Calculated properties

GeSi5 (P-3m1), +1% uniaxial strain along [0001] by Tersoff (force field) -> atomic volume 21 Å³/atom
elpasolite YbNaCs2F6 by SevenNet-0 (machine-learned potential) -> atomic volume 19 Å³/atom
SrBaNa2B2O6 (C2/m), C2/m order with 60% unlike pairs by r²SCAN -> atomic volume 13 Å³/atom
CrTi2Zr2N5 (Cm), spins 120° spiral by r²SCAN -> atomic volume 10 Å³/atom
Al5Ni2PtCo2 (P4mm), P4mm order with 9% unlike pairs by MACE-MPA-0 (machine-learned potential) -> atomic volume 12 Å³/atom
Sc4C3 (I-43d), +0.5% biaxial strain in the (001) plane by PET-OMat-S+D3(BJ) (machine-learned potential) -> atomic volume 13 Å³/atom
SrAu3Ga2 (P6/mmm) by MS2 -> atomic volume 20 Å³/atom
TlSe-type In0.5Ga0.5Te by r²SCAN -> atomic volume 31 Å³/atom